First-principles data

## GaBr2⁻ formation by electron attachment to gas-phase GaClBr2 with loss of a neutral chlorine atom
B2GP-PLYP-D3(BJ)//ωB97X-D3(BJ) results
remark: not checked against measurements
thermochemical threshold energy at 0 K: 0.94 eV

## AlHCp adsorbed on Al-terminated Al3Ta(110)
optB88-vdW//rev-vdW-DF2 results
remark: the same calculation in rev-vdW-DF2 missed its lab check
formation energy (against Al(s), CH4(g) and H2(g)): 4.69 eV

## splitting of the silicon–hydrogen bond of Si(OSiH3)(SiH3)2–H (a cluster mimicking the native oxide film on silicon) by HF2⁻ in water, with 3 extra explicit water molecules and 1 M etchant, via an associative route
LC-ωPBE-D3(BJ)/SMD//B3LYP-D4 results
remark: this method missed its lab check
Gibbs energy of the reactant complex relative to the separated reactants (25 °C): 35.5 kJ/mol
Gibbs energy of the intermediate relative to the separated reactants (adduct, 25 °C): 33.9 kJ/mol
Gibbs energy of the second transition state relative to the separated reactants (Si-F forms, Si-H breaks and H transfer, 25 °C): 71.9 kJ/mol
Gibbs energy of the product complex relative to the separated reactants (25 °C): -61.3 kJ/mol

## CuAl2 (I4/mcm, tetragonal), randomly distributed Al_Cu substitutional defects, Cu-site fraction 19%, overall site fraction 6.2/100
GGA-PBEsol results
root-mean-square displacement of the atoms from their lattice sites: 0.09 Å
largest principal strain against the perfect crystal at equal volume (in any cell, uncertain by up to 2 points): 0.5 %

## In-Zn-O in the amorphous phase (In:Zn at. ratio 2:1), Zn atom (neighbours O at 1.95, 1.96 and 2.00 Å; H at 1.73 Å; nearest metal Zn at 3.04 Å; 1.73 Å from the defect) at an O vacancy holding two H (charge +1; as two H on metals; the missing O was bonded to 2 In and 2 Zn; nearest metals Zn at 2.1 Å, In at 2.3 Å, In at 2.5 Å, In at 3.0 Å and Zn at 3.3 Å)
HSE06 on r2SCAN geometries results
remark: a learned potential made the glass; the structure isn't a minimum in HSE06; the isotropic part lacks core polarization; this form is never the stable one in HSE06
isotropic ⁶⁷Zn hyperfine coupling: -10.5 MHz
principal ⁶⁷Zn hyperfine value (smallest in size): -2.6 MHz
principal ⁶⁷Zn hyperfine value (middle in size): -12.6 MHz
principal ⁶⁷Zn hyperfine value (largest in size): -16.3 MHz

## reaction SiH* → H* + Si* on Ru/Si-terminated CsCl-type RuSi(110)
optB88-vdW//rev-vdW-DF2 results
remark: not checked against measurements
reaction energy (each species adsorbed separately): 0.19 eV

## pseudomorphic In0.5Ga0.5P layer on a GaAs(001) substrate, In atom (bonded to 4 P at 2.53 Å; 2.1 Å into the In0.5Ga0.5P from the interface) in a stack
HSE results
remark: one small model of the interface; the alloy is an ordered stand-in
intrinsic-atomic-orbital (IAO) charge of In (ground state): 0.30 e

## zinc blende Ga0.75Sc0.25N with B on 8.33% of the cation sites, stress-free, one quasi-random Ga32Sc12B4N48 cell
r2SCAN+rVV10 results
mean Bader charge of Ga: 1.62 e
mean Bader charge of Sc: 1.88 e
mean Bader charge of B: 2.23 e
mean Bader charge of N: -1.74 e

## non-crystalline Si3N4 with surface concentrations [NH2] = 4.3 nm⁻² and [NH] = 4.3 nm⁻², etch step (*N)2SiF2 + HF(g) → (*N)SiF3 + *NH (HF breaking the Si-N back bond; once the site has reacted with 1 HF), at the silicon atom that originally has 1.59 and 1.61 Å Si-F bonds and 1.73 and 1.75 Å Si-N bonds, losing the 1.73 Å bond, 1.16 nm² per cell
HSE06-D3(BJ)//r2SCAN+rVV10 results
remark: not checked against measurements; its edge-sharing tetrahedra may be unusually reactive; one patch of a glass that a learned potential made; one site of one small amorphous model; the surface is metastable, as it has a lower form
reaction energy (from the separated reactants to the product): -0.07 eV

## gaseous OsF3, name: osmium trifluoride
PBE0-D3(BJ)//ωB97X-D3(BJ) results
remark: the doublet is spin-contaminated, so the true gap may differ much
electronic energy of the doublet relative to the quartet: 0.39 eV

## bare Ru(0001), MoCl5 adsorbed on a full inhibitor layer of butanethiol (bound by BuSH → C4H9S* + ½ H2; 5.7 per nm²), 1.57 nm² cell
r2SCAN+rVV10 results
remark: the adsorbed precursor is ionized, so this holds only at about one per cell
shortest distance from the molecule's Cl to an inhibitor's H: 2.72 Å
height of the precursor's Mo above the undisturbed layer's top heavy atom: 2.6 Å
net Bader charge of the adsorbed molecule: -0.69 e

## Ge–Si bond cleavage in GeF3-SiH3 (a cluster model of SiGe) by HF in aqueous solution, with 3 extra explicit water molecules and 1 M etchant, via an associative route
LC-ωPBE-D3(BJ)/SMD//B3LYP-D4 results
remark: this method missed its lab check; ωB97M-V's barriers for Ge and SiGe are far above those from measured etch rates
Gibbs energy barrier at 25 °C (largest rise from the reactants or any minimum reached first): 184.0 kJ/mol
log10 of the Eyring rate per bond in s⁻¹ (25 °C, 1 mol/L of etchant): -19.4

## wurtzite Al0.67Sc0.33N with Be on 4.17% of the cation sites and O on 4.17% of the anion sites, stress-free, one quasi-random Al30Sc16Be2N46O2 cell
r2SCAN+rVV10 results
density: 3.362 g/cm³
effective polar phonon frequency (perpendicular to c): 610 cm-1
effective polar phonon frequency (along c): 482 cm-1

## ZnO in the wurtzite structure with 2.08% of its O atoms removed without charge compensation, fully relaxed Zn48O47 supercell
r²SCAN results
remark: not checked against measurements
static permittivity perpendicular to c (at fixed strain): 9.12
static permittivity along c (at fixed strain): 9.93

## Zr5Sn3N (P63/mcm), r2SCAN structure
r2SCAN + Boltzmann transport with a constant mean free path results
remark: not checked against measurements
transverse orbital magnetoresistance Δρ/ρ (averaged over three axes, with field times mean free path at 100 T nm): 4.6 %
transverse orbital magnetoresistance Δρ/ρ (averaged over three axes, with field times mean free path at 1000 T nm): 120 %
longitudinal orbital magnetoresistance Δρ/ρ (averaged over three axes, with field times mean free path at 100 T nm): 1.8 %
longitudinal orbital magnetoresistance Δρ/ρ (averaged over three axes, with field times mean free path at 1000 T nm): 24 %

## zinc-blende InP, Ru interstitial (Ru_{i}), chemical potentials referenced to the elemental phases
rev-vdW-DF2 with HSE06 band edges results
remark: a lower state may be missing; not checked against measurements
formation energy with Fermi level in mid gap: 3.31 eV
most stable charge with Fermi level in mid gap: 1 e

## isolated Mo atom on Rh(111) precovered with 1/4 monolayer of O
r2SCAN+rVV10 results
remark: this method missed its lab check on metal adatoms; the adatom is metastable, as it's lower once it enters or rearranges the surface; the slab's magnetism may be an artefact; the added element's arrangement is assumed
adsorption energy from the free atom (negative if bound): -5.406 eV

## freestanding Hf0.5Zr0.5O2 membrane with (-111) faces and 6 cation layers, derived from the monoclinic P21/c polymorph, Hf and Zr in alternate planes, bare, doped with 2 Gd for Hf and 1 O vacancy per 44 Å² cell, dopants in the second cation layer
LDA on r2SCAN+rVV10 geometries results
remark: not checked against measurements; includes a move of the O vacancy to the surface
solution energy (taking up bixbyite Gd2O3 and giving off monoclinic HfO2): 0.024 eV per Gd
change on doping in the vacuum-level step (face near the dopants minus far face): -0.33 eV

## Hf(SiCl3)Cl2⁻ formation by electron attachment to gas-phase Hf(SiCl3)Cl3 with loss of a neutral chlorine atom
r2SCAN-D4//ωB97X-D3(BJ) results
remark: not checked against measurements
thermochemical threshold energy at 0 K: 3.32 eV

## Sc_i in amorphous SiO2, in the +1 charge state, mean over the most stable site of each cell
r²SCAN results
remark: a learned potential made the glass
Bader charge of Sc: 2.06 e
net spin moment: 0 μB

## N-substituted IrAl(110) (one Al replaced in the terminating Al/Ir plane), N shifts off the site during geometry optimization
r2SCAN+rVV10 on rescaled rev-vdW-DF2 geometries results
remark: the same calculation in rev-vdW-DF2 missed its lab check on pure metals; metastable, as the impurity lies lower away from the site
substitution energy (N taken from gaseous NH3 minus 3/2 H2, Al returned to solid Al): 4.82 eV
segregation energy (from the like site 4.4 Å deep, negative if this site is favored): -1.65 eV

## Ge–Ge oxidation in GeH(GeH3)F–GeH3 (Ge cluster model) by CH3CO3H(aq), 3 additional explicit water molecules, 1 M etchant, stepwise oxidation
LC-ωPBE-D3(BJ)/SMD//B3LYP-D4 results
remark: this method missed its lab check
Gibbs energy of the reactant complex relative to the separated reactants (25 °C): 24.5 kJ/mol
Gibbs energy of the intermediate relative to the separated reactants (adduct, 25 °C): 59.7 kJ/mol
Gibbs energy of the second transition state relative to the separated reactants (Ge-O forms, Ge-Ge breaks and O-O breaks, 25 °C): 139.9 kJ/mol
Gibbs energy of the product complex relative to the separated reactants (25 °C): -352.8 kJ/mol

## gas-phase reaction AlH(CH3)2 + HCOOH → Al(HCOO)(CH3)2 + H2
transition-state theory with Eckart tunneling on CCSD(T)//ωB97X-D3(BJ) results
remark: the same calculation in ωB97M-V missed its lab check on rates; in ωB97M-V at 300 °C it's limited by collisions, so only an upper bound; part of the path wasn't followed, so the barrier may be higher; overstated, as the saddle lies below the reactants
log10 of the rate constant in cm³ molecule⁻¹ s⁻¹ (100 °C, high-pressure limit): -9.4
log10 of the rate constant in cm³ molecule⁻¹ s⁻¹ (200 °C, high-pressure limit): -9.3
log10 of the rate constant in cm³ molecule⁻¹ s⁻¹ (300 °C, high-pressure limit): -9.3
log10 of the rate constant in cm³ molecule⁻¹ s⁻¹ (400 °C, high-pressure limit): -9.2

## tetragonal SrTiO3 (I4/mcm), Cu on Ti's site, charge -1, spin 1, about C1 symmetry, nucleus: O with 1 Ti at 1.88 Å, 1 Cu at 1.99 Å and 3 Sr at 2.65 to 2.73 Å, 1.99 Å from the atom with the most spin, mean of 3 alike
r2SCAN on HSE06 geometries results
remark: some of the distortion may be the host's own; in a test radical the isotropic part was over 25% off the all-electron value
isotropic ¹⁷O hyperfine coupling a: -30.3 MHz
axial ¹⁷O hyperfine coupling b (A∥ = a + 2b): -10.6 MHz

## amorphous InGaZnO4 (cooled at 270 K/ps), Zn atom (bonded to 4 O; 2.55 Å from the defect) at interstitial H (charge -1; as a hydroxyl; nearest metals Zn at 2.5 Å, Ga at 2.6 Å, Zn at 2.6 Å, Ga at 2.8 Å and In at 2.8 Å)
LAK on r2SCAN geometries results
remark: such values missed their lab check; a learned potential made the glass; it may ionize in a larger cell; metals trap two of the electrons, and in HSE06 such forms are almost never as stable as charge +1
quadrupole coupling C_Q of ⁶⁷Zn: -14.7 MHz

## amorphous SiO2 with 4.1 OH per nm², Si atom (in a molecule with no bond to the surface; bonded to N and 3 C) of intact adsorbed SiMe3(NEt2), coverage 0.69 per nm²
PBEsol ΔSCF on r2SCAN+rVV10 geometries results
remark: not checked against measurements; one small patch, and a learned potential made the glass; the surface is metastable, as it has a lower form; at best metastable, as a reacted form is lower
core-level Si 2p3/2 binding-energy shift (relative to Si bonded to N and 3 C in gaseous SiMe3(NEt2)): 0.26 eV

## anion dissociation (SnF2Br2⁻ → SnFBr2⁻ + F, gas phase)
ωB97M-V//ωB97X-D3(BJ) results
remark: not checked against measurements
dissociation energy at 0 K: 3.15 eV

## clean (110)-oriented InP surface, reaction Bi (adatom) + P (top layer) → Bi (top layer) + P (adatom) (an adatom's exchange into the top layer), 1.47 nm² surface cell
RPBE//r2SCAN+rVV10 results
remark: not checked against measurements; a lower path may exist
activation barrier: 1.28 eV
reverse barrier: 0.70 eV

## a rearranged form of bare β-Ga2O3(010), after adsorbing 2.9 HCl per nm², 1.37 nm² cell
r2SCAN+rVV10 results
highest occupied level of the slab's upper half (relative to vacuum): -7.85 eV
lowest unoccupied level of the slab's upper half (relative to vacuum): -4.25 eV

## Si-site As at the commensurate tetragonal MoSi2(110)/TiN(111) heterointerface, Ti-terminated on the TiN side, solute coverage 1 atom per 0.71 nm², 4:9 coincidence cell, 0.1° rotation, TiN strained 0.9% and 0.6%
GGA-PBEsol results
remark: the same calculation in r2SCAN missed its lab check; an idealized interface, with no sites tried inside the TiN; the conductor would break within itself first
Rice-Wang change in the work of separation per solute atom (negative if embrittling) (solute on the MoSi2 fracture surface): -0.39 eV

## Si nitride Si-N scission by HF (Si(NH2)3-NHSiF3 cluster, aqueous phase), with 3 extra explicit water molecules and 1 M etchant, via an associative route
ωB97M-V/SMD//B3LYP-D4 results
remark: this method missed its lab check; the change with temperature is unreliable; probably overstates the barrier, as another protonated group would leave first; ωB97M-V's Si-N barriers are far below those from measured etch rates
Gibbs energy barrier at 80 °C (largest rise from the reactants or any minimum reached first): 88.2 kJ/mol
log10 of the Eyring rate per bond in s⁻¹ (80 °C, 1 mol/L of etchant): -0.2

## In-Ga-O in the amorphous phase (In:Ga at. ratio 1:2), metal with a share of the trapped electrons at interstitial H (charge -1; with two electrons trapped on metals)
r2SCAN ΔSCF results
remark: not checked against measurements; a learned potential made the glass; some sites may ionize in a larger cell; most sites include a lasting rearrangement of the glass; most sites are probably less stable than at charge +1
scatter (1σ) of the core-level In 3d binding-energy shift (over 12 sites where that is In): 0.38 eV